compound  case  method  average Born effective charge of Si [e]  average Born effective charge of Hf [e]  average Born effective charge of Ce [e]  average Born effective charge of O [e]
monoclinic (P21/c) HfO2 with Si on 3.12% of the cation sites and Ce on 3.12% of the cation sites  stress-free, one quasi-random Hf30SiCeO64 cell  r²SCAN+rVV10  4.31  5.13  5.39  -2.56